Calculated properties

- Ge dangling bond (backed by two Si and one Ge) with added H near the interface of SiO2 on relaxed Si0.75Ge0.25(001), d_int = 1.4 Å (in Si₀.₇₅Ge₀.₂₅, from interface #1): HSE (remark: one site in one model; a lower structure may be missing; this method missed its lab check) binding energy (positive if bound) relative to a free H atom (charge 0 before and after) 3.03 eV, binding energy (positive if bound) relative to a free H atom (Fermi level at the VBM of Si0.75Ge0.25) 2.87 eV, binding energy (positive if bound) relative to a free H atom (Fermi level at mid-gap of Si0.75Ge0.25) 3.03 eV, binding energy (positive if bound) relative to a free H atom (Fermi level at the CBM of Si0.75Ge0.25) 2.82 eV
- InGaZnO₄ (IGZO) (P2/m, No. 10), complex formed by a lithium substitutional on zinc and a silicon substitutional on gallium (LiZn–SiGa), S = 1/2 center in charge state +1, symmetry close to C1, host with ordered rows of Ga and Zn: PBEsol on HSE06 geometries net spin on all the Ga atoms -0.01 electrons, net spin on all the In atoms 0.00 electrons, net spin on all the Li atoms 0.00 electrons, net spin on all the O atoms 0.98 electrons, net spin on all the Si atoms 0.00 electrons, net spin on all the Zn atoms 0.04 electrons
- a free-standing (11-20) film of 10 cation layers cut from wurtzite (P63mc) GaN, with 1 HF taken up on each face per 29 Å² cell: r²SCAN on r²SCAN+rVV10 geometries (remark: not checked against measurements; sensitive to the arrangement of H) magnitude of the difference between its faces' vacuum levels 0.00 eV
- (0001)-oriented α-Al₂O₃ with a hydroxylated surface (15.3 bridging OH sites/nm²), band of the Si-O stretch of O bonded to two Al and Si (one mode per cell) at the reacting site after the step O-H* + SiCl4 → O-SiCl3* + HCl, slab model with a cell area of 1.4 nm²: r²SCAN+rVV10 (remark: not checked against measurements; the product may have lower forms) infrared intensity (per cell, field normal to the surface) 160 km/mol
- OH-terminated amorphous SiO₂ (4.1 OH nm⁻²), reaction O-H* + TaCl5 → O-TaCl4* + HCl at a full inhibitor layer of (dimethylamino)trimethylsilane (bound by SiMe3(NMe2) + H* → SiC3H9* + C2H7N; 2.8 per nm²), surface cell area 1.45 nm², p = 10 Pa: transition-state theory on r²SCAN+rVV10 (remark: not checked against measurements; one patch of a glass that a learned potential made; the slab has a lower form; with estimated vibrations) log10 of the net rate per site in s⁻¹, ignoring competing reactions (250 °C) -14.1, log10 of the net rate per site in s⁻¹, ignoring competing reactions (400 °C) -10.7, log10 of the net rate per site in s⁻¹, ignoring competing reactions (550 °C) -8.4
- the reaction Mo(C6H6)(CO)3(g) + 3/4 CH3CH(CH3)OH(g) → Mo(s) + 5/4 C6H6(g) + 3/4 CH3C(CH3)O(g) + 3/2 CO2(g): rev-vdW-DF2 (remark: this method missed its lab check, putting depositions too far uphill) electronic reaction energy -0.81 eV, reaction free energy with each gas at 1 bar (200 °C) -1.91 eV, reaction free energy with each gas at 1 bar (300 °C) -2.12 eV, reaction free energy with each gas at 1 bar (400 °C) -2.34 eV
- Ge at the [12̄10](101̄1) STGB in hcp Ru (tilt axis [12̄10], boundary plane (101̄1)), Ru substitutional site, 2.3 Å off the boundary plane, 1 solute/0.66 nm²: r²SCAN (remark: this method missed its lab check) segregation energy from a substitutional site in bulk Ru (negative if bound) -0.19 eV
- reaction AlH2(iPr-amd)* → AlH(iPr-amd)* + H* on Al/Ni-terminated NiAl(110), iPr-amd: N,N'-diisopropylacetamidinate: harmonic transition-state theory on r²SCAN+rVV10//rev-vdW-DF2 (remark: the same calculation in rev-vdW-DF2 missed its lab check on barriers) log10 of the forward rate constant in s⁻¹ (200 °C) 13.0, log10 of the forward rate constant in s⁻¹ (300 °C) 13.1, log10 of the forward rate constant in s⁻¹ (400 °C) 13.1, log10 of the backward rate constant in s⁻¹ (300 °C, per site at unit coverages) 11.2, log10 of the reaction probability per collision from the gas (300 °C) 0.0
- CO on the mixed cobalt/silicon-terminated CoSi₂ (110) surface: rev-vdW-DF2 (remark: this method missed its lab check on binding energies) harmonic free energy of adsorption at 10 Pa (200 °C) -0.56 eV, harmonic free energy of adsorption at 10 Pa (300 °C) -0.33 eV, harmonic free energy of adsorption at 10 Pa (400 °C) -0.11 eV
- encounter complex in the gas-phase protolytic reaction of RhF₆ with N₂H₄ yielding Rh(NH₂NH)F₅ and HF, quartet spin state: r²SCAN-D4//ωB97X-D3(BJ) (remark: not checked against measurements) enthalpy at 298 K relative to the separated reactants -256.0 kJ/mol
- amorphous InGaZnO_x (In/Ga/Zn molar ratio 2/1/1), In atom (bonded to 6 O; to 5 O without the defect; 3.84 Å from the defect) at interstitial H (charge -1; as H on metal; nearest metals Ga at 1.5 Å, In at 2.3 Å, In at 2.9 Å, In at 3.1 Å and In at 3.3 Å): LAK on r²SCAN geometries (remark: such values missed their lab check, which had only other elements; a learned potential made the glass; usually not the lowest form at this charge; includes a lasting rearrangement of the glass) quadrupole coupling C_Q of ¹¹⁵In -161 MHz
- isolated system of one neutral lithium atom and one neutral sodium atom, zero of energy at infinitely separated atoms, lowest electronic state obtained: scalar-relativistic r²SCAN (remark: not checked against measurements) interaction energy (0.25 Å apart) 533.6 eV, interaction energy (0.3 Å apart) 368.1 eV, interaction energy (0.35 Å apart) 270.0 eV, interaction energy (0.4 Å apart) 208.3 eV, interaction energy (0.45 Å apart) 164.5 eV, interaction energy (0.5 Å apart) 129.5 eV
- TaC (Fm-3m), B trapped at a vacancy of C, B next to 6 Ta: PBEsol on rescaled r²SCAN geometries (remark: not checked against measurements) binding energy of interstitial B to the vacancy (positive if they attract, without zero-point energy) 4.08 eV, binding energy of interstitial B to the vacancy (positive if they attract, with zero-point energy from r2SCAN) 4.08 eV
- Si₃₆O₇₅H₆ model of amorphous SiO₂ with a 1:6 OH-to-Si ratio, reaction Si-O + HCl → Si-Cl + H-O of one molecule with one Si-O bond, local geometry of one site selected for a low transition state: Si–O 1.61 Å, Si–O–Si 140°, 4 O nearest neighbours at the attacked Si, 2 Si at the leaving O: r²SCAN+rVV10 (remark: this method missed its lab check on reaction energies; the glass is a bond-switching model) free energy of reaction (each gas at 1 bar, 25 °C) 0.89 eV, free energy of reaction (each gas at 1 bar, 400 °C) 1.44 eV, free energy of reaction (each gas at 1 bar, 900 °C) 2.14 eV
- wurtzite ZnO with Mg on 25% of the cation sites, with the dopants confined to every second basal plane, stress-free, Zn36Mg12O48 cell, uniform polarization reversal through the layered hexagonal structure: r²SCAN+rVV10 (remark: this method missed its lab check; real films switch at far lower fields) intrinsic coercive field from the path's steepest slope (forward) 14.0 MV/cm, intrinsic coercive field from the path's steepest slope (backward) 14.0 MV/cm
- TaNi2 (I4/mmm), r2SCAN structure: r²SCAN with spin–orbit coupling (remark: the lattice has imaginary phonons at 295 K in one or more functionals) product ρλ of resistivity and mean free path (constant mean free path, along a) 12.4 ×10⁻¹⁶ Ω m², product ρλ of resistivity and mean free path (constant mean free path, along c) 16.5 ×10⁻¹⁶ Ω m², product ρλ of resistivity and mean free path (constant mean free path, from the conductivity's mean over directions) 13.5 ×10⁻¹⁶ Ω m²
- thermally activated (plasma-free) ALD of NbSi₂ on NbSi₂(101̄2) with Si termination, exposures in the order NbCl₅, SiHCl₃, H₂, doses: 10 Pa for 2 s then 100 Pa for 10 s then 100 Pa for 10 s, with 5 s purges: a mean-field microkinetic model on rev-vdW-DF2 (worse than guessing on published processes) (remark: this model missed its lab check; some by-products' volatility is assumed; saturation is unsure, as dense layers rebuild the surface; etching; that may be false, as this functional puts deposition too far uphill; the amount may depend on the film's assumed reach) net Nb growth per cycle (300 °C) -5.0 atoms/nm², net Si growth per cycle (300 °C) -10 atoms/nm², net Nb growth per cycle (400 °C) -5.0 atoms/nm², net Si growth per cycle (400 °C) -10 atoms/nm²
- the 180° domain wall on (10-10) in R3c LiNbO3, the X wall, at +2% biaxial strain across the polar axis: r²SCAN+rVV10 (remark: not checked against measurements) calculated band gap (of a single domain, on the supercell's k-mesh) 4.0 eV, calculated band gap (with the walls, on the supercell's k-mesh) 3.1 eV, valence band edge relative to a single domain's 0.19 eV, conduction band edge relative to a single domain's -0.66 eV
- amorphous InGaZnO_x (In/Ga/Zn molar ratio 5/1/3), Zn atom (bonded to 5 O at 2.01 to 2.21 Å), quenched structure 1, no defects: HSE06 on r²SCAN geometries (remark: such values missed their lab check; a learned potential made the glass) quadrupole coupling C_Q of ⁶⁷Zn 13.8 MHz
- W (tungsten) (Im3̄m, No. 229), [111] tensile deformation with full transverse and shear relaxation: r²SCAN distance between the W-W neighbours that the load stretches most (at 27.5% tensile strain) 3.497 Å, distance between the W-W neighbours that the load stretches most (at 30% tensile strain) 3.565 Å
- bare Cu(111), RuO4 adsorbed on a full inhibitor layer of pyrrole (bound by pyrrole → C4H4N* + ½ H2; 4.0 per nm²), 1.48 nm² cell: rev-vdW-DF2//r²SCAN+rVV10 (remark: not checked against measurements) molecular adsorption energy (negative if bound) -2.30 eV
- 4H-SiC(0001) with one Si–H bond at every outermost Si atom, gain peak (mostly the Si-H stretch of SiH bonded to three C) in the infrared difference spectrum (after less before, reacting groups only, field normal to the surface, 20 cm-1 line width) of the step Si-H* + SiMe3(NMe2) → Si-SiMe3* + HNMe2, slab model with a cell area of 1.0 nm²: r²SCAN+rVV10 (remark: the product may have lower forms) harmonic wavenumber 2289 cm-1
- gas-phase dissociation TaCl4(OiPr) → TaCl4 + OiPr: ωB97M-V//ωB97X-D3(BJ) (remark: not checked against measurements) bond dissociation energy at 0 K 4.12 eV
- La-substituted wurtzite Al₀.₆₇Sc₀.₃₃N (8.33% cation-site substitution), no applied stress, one quasirandom Al₂₈Sc₁₆La₄N₄₈ supercell, single-domain homogeneous reversal by way of the h-BN-type structure: DFT-LDA (remark: not checked against measurements) switching barrier 111.3 meV per formula unit, energy of the reversed state relative to the start, with the dopants left in place 12.2 meV per formula unit, spontaneous polarization (half the charge switched along c) 103.3 μC/cm²
- dissociative electron attachment to gas-phase CHBrI₂ yielding CHI₂⁻ + Br: r²SCAN-D4//ωB97X-D3(BJ) (remark: not checked against measurements) thermochemical threshold energy at 0 K 0.54 eV
- gas-phase fragmentation of the La(SH)₃⁻ anion to La(SH)₂⁻ and neutral SH: ωB97M-V//ωB97X-D3(BJ) (remark: not checked against measurements; a ground state's spin is unsure) dissociation energy at 0 K 4.04 eV
- polar orthorhombic (Pca21) HfO2 with Ca on 6.25% of the cation sites and Mo on 6.25% of the cation sites, stress-free, one quasi-random Hf28Ca2Mo2O64 cell, uniform polarization reversal through the tetragonal structure: r²SCAN+rVV10 mean travel of the anions relative to the cations 0.563 Å, effective charge of an anion over its travel -1.97 e
- Ge (germanium) (Fd3̄m, No. 227), [100] tensile deformation with full transverse and shear relaxation: r²SCAN transverse strain (along [010], at 30% tensile strain) -5.4 %
- interstitial O₂ in amorphous Ga-Zn-O (Ga:Zn = 1:5), at a site beside a void where it rests at charge 0 as a triplet O2 molecule, with O bonded to Zn at 2.29 Å, and O bonded to Zn at 2.44 Å: DD-PBE0 (remark: a learned potential made the glass; not checked against measurements, and a related check on crystals missed; one site in one model) transition level below conduction band (0/-1) 1.31 eV
- H-free amorphous silicon oxycarbide with 9 at.% C (Si₄₂C₁₀O₆₄ model), reaction Si-C + H2 → Si-H + H-C of one molecule with one Si-C bond, at one 1.98 Å bond picked for a low transition state and for a low product, with the attacked Si bonded to 3 O and 1 C, and the leaving C to 4 Si at angles of 108°, 108° and 120° to the bond: r²SCAN+rVV10 (remark: barely checked against measurements; the glass is a bond-switching model; other bonds change too; probably about 0.2 eV too low, to judge by coupled cluster on molecules) transition-state energy (relative to the free gas and the empty glass) 1.75 eV, activation barrier (from the molecule's lowest state beside the bond) 1.88 eV
- the reaction NH3* → NH2* + H* on Rh(211): optB88-vdW//rev-vdW-DF2 (remark: not checked against measurements) reaction energy (each species adsorbed separately) -0.32 eV
- fcc nickel, gallium substitutional (GaNi): GGA-PBEsol local moment on the solute 0.0 μB, change in the total moment from the defect -2.4 μB